{"formula": "rhombohedral Zn2ScAl3O8", "sg": "#166", "xc": "SevenNet-0 (machine-learned potential)", "C44 [GPa]": 68.95, "VRH Poisson's ratio": 0.296, "longitudinal sound velocity v_l (polycrystalline) [km/s]": 7.981, "transverse elastic wave velocity in the polycrystal [km/s]": 4.296, "elastic-constant Debye temperature T_D [K]": 655.5}
{"formula": "cubic tungsten triselenide", "sg": "#221", "xc": "GGA-PBEsol", "C44 [GPa]": 15.30}